First-principles data

Q: What does RPBE ΔSCF on r2SCAN+rVV10 geometries give for a surface Ta atom (bonded to 5 N, and to F of the adsorbate; 0.6 Å below the adsorbate-free surface's top heavy atom; one of 4 alike) beside intact adsorbed MoF6 on clean, distorted cubic TaN(100) surface (coverage 0.65 per nm²) (remark: its lab check passed, but had no case like this; the thin slab distorts; the surface is metastable, as it has a lower form; the slab is probably too thin, so it may be 0.4 eV off; at best metastable, as a reacted form is lower)?
A: The core-level Ta 4f7/2 binding-energy shift (relative to the substrate's own line) is 0.06 eV.